Computed values

With rev-vdW-DF2//r²SCAN+rVV10, we obtain for the etch step (*O)SnF3 + HF(g) + H2O(g) → *OH + H2O(g) + SnF4(g) (HF breaking the last Sn-O back bond, with H2O as the proton's relay; once the site has reacted with 2 HF; Sn in place of the reacting Si atom; the site also has a dative bond to *OH) on hydroxylated α-cristobalite SiO2(101) (4.9 OH/nm², single silanols) (1.63 nm² cell) (remark: r2SCAN+rVV10 missed its lab check on barriers; a barrierless path may exist; a higher saddle may lie on the way; other bonds change too; the saddle covers only a later part of the step; the saddle covers only part of the step) a reverse barrier from the adsorbed products of 0.64 eV.

Calculations on interstitial Cu atom at the P-type core of a perfect 60-degree dislocation in InP (indium phosphide) in No. 216 (Burgers vector 1/2⟨110⟩, line along ⟨110⟩, glide plane (111), core structure: glide set, with a 5/7 ring and a single period, one defect per 16.7 Å of line) with HSE06 on r²SCAN geometries (remark: the same calculation in r2SCAN missed its lab check in Si; includes the potential of a charged line, which depends on the cell) yield a defect–dislocation interaction energy, attraction counted as positive, Fermi energy 0.81 eV above the valence band edge of 1.40 eV and a defect–dislocation interaction energy, attraction counted as positive, Fermi energy 1.2 eV above the valence band edge of 1.40 eV.

With r²SCAN with half a core hole, we obtain for an O atom (neighbours Ga at 1.81 Å (which has 4 O), Ga at 1.84 Å (4 O), Ga at 2.04 Å (3 O); 2.94 Å from the defect) at an O vacancy (charge 0; the missing O was bonded to 4 Ga; nearest metals Ga at 1.5 Å, Ga at 2.0 Å, Ga at 2.3 Å, Ga at 2.4 Å and Ga at 3.3 Å) in amorphous InGaO_x (In/Ga = 1/5) (1 eV broadening, energy scale calibrated to ZnO's measured peak) (remark: such values missed their lab check; a learned potential made the glass) an E_onset (O K-edge, σ = 0.25 Mb) of 532.38 eV, a centroid energy of the O K-edge absorption spectrum between 528 and 548 eV of 539.01 eV, a location of the 1st of 3 maxima in the O K-edge absorption cross-section of 535.8 eV, an energy of the 2nd of 3 maxima in the oxygen K-edge X-ray absorption spectrum of 538.6 eV and a position of the 3rd of 3 oxygen K-edge X-ray absorption peaks of 546.0 eV.

Calculations on brookite TiO2(010) (Pbca, free-standing slab, 6 cation layers) (indexed on a 9.2 × 5.4 × 5.1 Å cell, with 5 H2O taken up on each face per 47 Å² cell) with LDA on r²SCAN+rVV10 geometries (remark: not checked against measurements; some molecules are loosely bound and turn easily; sensitive to the arrangement of H) yield a size of the vacuum-level shift from one face to the other of 0.00 eV.

With PBEsol on rescaled r²SCAN geometries, we obtain for an isolated 1.19 nm thick (111) slab of Au in No. 225 (5 atomic layers, with 6.8 O atoms/nm² adsorbed in an ordered layer on the top face, 300 K, current along [10-1]) (remark: not checked against measurements; partly reconstructed from the ideal cut) a conductance per unit width in the ballistic limit (Fermi energy shifted by -0.2 eV) of 9.13 G₀/nm, a conductance per unit width in the ballistic limit (Fermi energy shifted by -0.1 eV) of 9.02 G₀/nm, a conductance per unit width in the ballistic limit (Fermi energy shifted by +0.1 eV) of 8.68 G₀/nm and a conductance per unit width in the ballistic limit (Fermi energy shifted by +0.2 eV) of 8.62 G₀/nm.

With B2GP-PLYP-D3(BJ)//ωB97X-D3(BJ), we obtain for the gas-phase dissociative ionization e⁻ + YEt2(OH) → YEt(OH) + C2H5⁺ + 2 e⁻ (remark: not checked against measurements) a thermodynamic threshold energy at 0 K of 10.71 eV.

Calculations on the reaction Rh(acac)(cod)* → Rh(cyclo[CH2CH2CHCHCH2CHCHCH])(acac)* + H* on Rh(111) precovered with 23.5 B per nm² (1.57 nm² cell, acac: acetylacetonate, cod: 1,5-cyclooctadiene) with harmonic transition-state theory on RPBE//rev-vdW-DF2 (remark: the layer has a lower arrangement that the search missed; the surface itself rearranges; the search may have missed a lower arrangement of the layer; may be too fast, as any rise to the separated fragments isn't counted) yield a log10 of the reaction probability per gas-surface collision at 300 °C of -22.1.

Calculations on Al(C2H5)F* → AlF* + C2H5* on D0₂₃ ZrAl3(110) (Al-terminated) with harmonic transition-state theory on r²SCAN+rVV10//rev-vdW-DF2 (remark: the same calculation in rev-vdW-DF2 missed its lab check on barriers) yield a log10(k1/s⁻¹), forward step, T = 200 °C of 7.7, a log10(k1/s⁻¹), forward step, T = 300 °C of 8.6, a log10(k1/s⁻¹), forward step, T = 400 °C of 9.2 and a log10 of the backward rate constant in site⁻¹ s⁻¹ at 300 °C and unit coverages of 12.5.

Calculations on an O atom (bonded to 3 In and 1 Zn; to 3 In without the defect; 3.60 Å from the defect) at an O vacancy (charge +2; the missing O was bonded to 3 In; nearest metals In at 1.9 Å, In at 2.1 Å, In at 3.0 Å, In at 3.6 Å and In at 3.7 Å) in amorphous In-Zn oxide (In:Zn = 5:1) with HSE06 on r²SCAN geometries (remark: such values missed their lab check; a learned potential made the glass; includes a lasting rearrangement of the glass) yield a ¹⁷O C_Q of 5.86 MHz.

Calculations on a complex of a La-on-Zr substitution and a Ta-on-Hf substitution in HfZrO4 (hafnium zirconium oxide) in No. 7 (polar orthorhombic phase, Hf and Zr in alternate (001) planes, charge -1, spin 1/2, about C1 symmetry) with PBEsol on HSE06 geometries yield a total spin population on the Hf atoms of 0.03 electrons, a total spin population on the La atoms of 0.00 electrons, a total spin population on the O atoms of 0.26 electrons, a total spin population on the Ta atoms of 0.54 electrons and a total spin population on the Zr atoms of 0.17 electrons.

Calculations on a freestanding [100]-oriented nanowire, 0.93 nm in diameter, of ZrSi2 (zirconium silicide) in No. 63 (15 atoms per repeat, as Zr5Si10, 300 K, current along the wire) with RPBE on rescaled r²SCAN geometries (remark: not checked against measurements; partly reconstructed from the ideal cut; its moments gain little, and may vanish with more k-points; very sensitive to the Fermi level) yield a conductance in the ballistic limit of 2.15 G₀, a ballistic Landauer conductance per cross-sectional area G/A of 0.241 ×10¹⁵ S/m², a ballistic conductance per unit area normalised by its bulk value of 0.707, a bulk-normalized conductivity (CRTA, same τ as bulk) of 0.387 and a percentage of ballistic conductance carried by majority-spin electrons of 65 %.

Calculations on Cl on O's site next to Sr on Zr's site in monoclinic ZrO2 in P21/c (charge -2, spin 1/2, on the O site with 3 Zr at a mean 2.09 Å, about C1 symmetry, nucleus: Zr with 6 O at 2.03 to 2.30 Å and 1 Cl at 2.49 Å, with the most spin) with DD-PBE0 on HSE06 geometries (remark: hardly checked against measurements for such a metal; the orbital term is left out, and may be large; the isotropic part lacks core polarization) yield an axial hyperfine parameter b of ⁹¹Zr (defined by A∥ = a + 2b) of 9.87 MHz.

Calculations on adsorbed CH3CHNCH3 on the Al/Cu-terminated (001) facet of the η2 phase of CuAl (lattice parameters a > c > b) with r²SCAN+rVV10//rev-vdW-DF2 (remark: the same calculation in rev-vdW-DF2 missed its lab check) yield an adsorption energy E_ads (negative = bound) of -1.80 eV and a formation energy taking CH4(g), NH3(g) and H2(g) as reference states of 2.11 eV.

Calculations on an O atom (neighbours Zn at 1.94 Å (which has 4 O), Zn at 1.95 Å (4 O), In at 2.11 Å (5 O); 3.9 Å from the defect) at an O vacancy (charge 0; the missing O was bonded to 1 In and 3 Zn; nearest metals Zn at 1.6 Å, Zn at 2.1 Å, Zn at 2.3 Å, In at 2.6 Å and Zn at 3.3 Å) in amorphous InZnO_x (In/Zn = 1/5) with LAK with a full core hole on r²SCAN geometries (remark: such values missed their lab check; a learned potential made the glass) yield an O K-edge absorption onset shift relative to the same atom without the defect of -0.47 eV and an O K-edge XAS spectral centroid relative to that of the same atom in the absence of the defect of 0.18 eV.

Calculations on Ru in No. 194 (in tension along [2-1-13], other stresses relaxed) with DFT (r2SCAN) (remark: past the first instability in r2SCAN) yield a transverse strain along [01-10] at 7.5% tensile strain of -1.3 %, a transverse strain along [01-10] at 8.8% tensile strain of -1.4 %, a transverse strain along [01-10] at 10% tensile strain of -1.6 %, a transverse strain along [01-10] at 11.1% tensile strain of -1.7 %, a transverse strain along [01-10] at 12.5% tensile strain of -1.8 % and a transverse strain along [01-10] at 15% tensile strain of -1.9 %.

With HSE06-D3//r²SCAN+rVV10, we obtain for trisilylamine adsorbed on bare wurtzite ZnO(10-10) (coverage 0.75 per nm², reacted: split into Si3NH7 (on O) and 2 × H (on Zn), 2 Si-H bonds opened) (remark: not checked against measurements; other products may be lower) an E_ads for reactive adsorption from the gas phase (negative if exothermic) of -3.65 eV.

Calculations on the third transition state in the aqueous cleavage of the Si-Si bond of Si(OH)3-SiH2PH2 (a cluster model of phosphorus-doped silicon) by water (3 further explicit waters, in pure water, associative path; at this point: 2 H transfers) with ωB97M-V/SMD//B3LYP-D4 yield an intrinsic atomic orbital partial charge on the central silicon atom of 1.95 e and an IAO charge on the leaving Si of -0.15 e.

Calculations on an O atom (bonded to 3 In; 3.50 Å from the defect) at interstitial H (charge +1; as a hydroxyl; nearest metals In at 2.3 Å, Ga at 2.4 Å, Ga at 2.7 Å, In at 3.0 Å and In at 3.2 Å) in amorphous InGaO_x (In/Ga = 2/1) with DFT (r2SCAN) (remark: not checked against measurements; a learned potential made the glass; without the cell's charged background, about 0.2 eV higher per unit of positive charge; with the core hole its sign may differ) yield an O 1s BE shift (initial state only) vs. mean O BE of the defect-free film of -0.29 eV and an O 1s binding energy shift in the initial-state approximation, relative to the same atom without the defect of -0.05 eV.

Calculations on loss of one H atom from adsorbed AlH3Cl to the surface, forming AlH2Cl* and H*, on Al-terminated Ni2Al3(10-11) with optB88-vdW//rev-vdW-DF2 (remark: this method puts whole depositions too far uphill) yield a reaction energy relative to isolated adsorbed species, without coadsorbate interactions of -0.17 eV.

With DFT (r2SCAN), we obtain for a Zn atom (bonded to 4 O; to 5 O without the defect; 2.34 Å from the defect) at an O vacancy (charge 0; the missing O was bonded to 3 In and 1 Zn; nearest metals In at 1.7 Å, In at 2.2 Å, Zn at 2.3 Å, In at 2.7 Å and Zn at 3.4 Å) in amorphous InZnO_x (In/Zn = 2/1) (remark: such values missed their lab check; a learned potential made the glass; it may ionize in a larger cell) a C_Q (e²qQ/h) of ⁶⁷Zn of 28.0 MHz and an EFG asymmetry parameter η of 0.59.

Calculations on V_Ge near the SiO2/Si0.5Ge0.5(001) interface with Si0.5Ge0.5 coherently strained to Si (2.0 Å into the Si0.5Ge0.5 from interface 2, at a site bonded to 1 Ge + 3 Si) with HISS (remark: one site in one model; a nearby site is lower; a lower state of another sort isn't counted; the defect moves or rebonds away from this site; includes a wider rearrangement of the stack; not converged with the cell's size; the same calculation in HSE06 missed its lab check) yield a U_eff (q = -1) of -0.10 eV.

With DFT (r2SCAN), we obtain for an O atom (bonded to 1 In and 2 Ga; 2.43 Å from the defect) at interstitial H (charge -1; as H on metal; nearest metals Ga at 1.7 Å, In at 1.9 Å, Ga at 2.8 Å, Ga at 3.0 Å and Ga at 3.0 Å) in non-crystalline In–Ga–Zn oxide with [In]:[Ga]:[Zn] = 2:3:1 (remark: such values missed their lab check; a learned potential made the glass; usually not the lowest form at this charge) a ¹⁷O C_Q of 6.48 MHz and an EFG asymmetry parameter η of 0.39.

With rev-vdW-DF2, we obtain for the surface reaction N2H4(ads) → 2 NH2(ads) on Mo(110) with 2.3 preadsorbed acetylacetonate ligands per nm² (1.75 nm² cell, acac: acetylacetonate) (remark: this method missed its lab check on clean surfaces' barriers; the layer rearranges into a lower form than its reference; the layer has a lower arrangement that the search missed) a reverse activation energy relative to the separately adsorbed products of 2.71 eV.

Calculations on the gas-phase ligand exchange SnHCl3 + SiH4 → SnH2Cl2 + SiH3Cl with PW6B95-D3(BJ)//ωB97X-D3(BJ) (remark: not checked against measurements) yield an enthalpy of activation at 298 K (singlet pathway, from separated reactants) of 130.7 kJ mol⁻¹.

With DFT (r2SCAN), we obtain for an O atom (bonded to 3 In and 1 Ga; 2.96 Å from the defect) at interstitial H (charge -1; as a hydroxyl; nearest metals Ga at 2.5 Å, Ga at 2.5 Å, Ga at 2.5 Å, Ga at 2.6 Å and In at 2.8 Å) in amorphous InGaO_x (In/Ga = 1/2) (remark: such values missed their lab check; a learned potential made the glass; metals trap two of the electrons, and in HSE06 such forms are almost never as stable as charge +1; includes a lasting rearrangement of the glass) a ¹⁷O C_Q of -4.00 MHz and an EFG asymmetry parameter η of 0.22.

With PBE0-D3(BJ)//ωB97X-D3(BJ), we obtain for the gas-phase reaction HfCp2Cl2 + Si(OH)(NH2)3 → Hf(OSi(NH2)3)CpCl2 + CpH (second reactant: a molecular model of a silanol on nitride; surface modeled: silicon nitride) (remark: not checked against measurements; the new group bends back onto the metal, which a surface may not allow) a heat of reaction ΔH at 298 K of -30.2 kJ mol⁻¹.

Calculations on a Pd-on-Al substitution in Al4Sb3As in No. 215 (an ordered alloy) with hybrid DFT (HSE06) yield a zero-phonon line for electron capture in charge state 0 of 0.80 eV, a structural relaxation energy after a defect of charge 0 captures an electron of 0.17 eV, a mean energy of the phonons coupled to electron capture by a center of charge 0 of 22 meV, a lower bound on the Huang–Rhys factor S for electron capture in charge state 0 of 7.9, a classical electron capture barrier ΔEb (initial charge 0) of 0.57 eV and a PL peak position for radiative electron capture by the 0 charge state of 0.63 eV.

With r²SCAN ΔSCF, we obtain for an In atom (neighbours O at 2.07, 2.09, 2.15, 2.20 and 2.21 Å; nearest metal In at 3.28 Å) in amorphous In-Ga oxide (In:Ga = 3:1) (defect-free, quenched sample 5) (remark: not checked against measurements; a learned potential made the glass) an In 3d BE shift vs. mean In BE of the defect-free film of 0.28 eV.

Calculations on the prereaction complex for gas-phase formation of Ti(OH)4 and HF from Ti(OH)3F and H2O by protonolysis (singlet) with ωB97X-D3(BJ) yield a H–F separation for the bond created by the reaction of 2.40 Å and a H–F Mayer BO (bond made in the reaction) of 0.00.

Calculations on an Al atom (in C2H5Al; bonded to C, and to 3 O of the surface) of the adsorbed product of the step O-H* + O-AlEt2* → (O)2AlEt* + C2H6 (earlier: AlEt3 monomer binds at O-H and loses Et as C2H6) on a-Ta2O5 with OH coverage of 4.7 nm⁻² (coverage 0.79 per nm²) with r²SCAN+rVV10 (remark: one small patch, and a learned potential made the glass; the surface is metastable, as it has a lower form; the product may have lower forms) yield an aluminum–carbon bond length of 1.95 Å, a shortest Al(adsorbate)–O(surface) bond length of 1.75 Å, a longest adsorbate–surface Al–O bond of 1.89 Å and a vertical offset Δz from the highest non-H atom of the pre-adsorption surface of -1.3 Å.

With DD-RSH-CAM, we obtain for a Ba-on-Zn substitution in MgZnO2 (magnesium zinc oxide) in No. 26 (an ordered alloy) a dNN(Ba–O) at q = +1 of 2.37 Å, a Ba off-site displacement, q = +1 of 0.16 Å, a dNN(Ba–O) at q = 0 of 2.41 Å and a Ba off-site displacement, q = 0 of 0.04 Å.

Calculations on the recoil ejection of O from the surface of initially bare cubic TaN(100), then modified (added O: 5.2 per nm²) (kick along the outward normal to the O atom, which has 2 O-Ta bonds to the surface and is outermost, 0.77 nm² cell at 0 K) with RPBE on r²SCAN geometries (remark: not checked against measurements) yield an unrelaxed binding energy of O (cost of removal as a neutral atom, all atoms fixed) of 7.58 eV.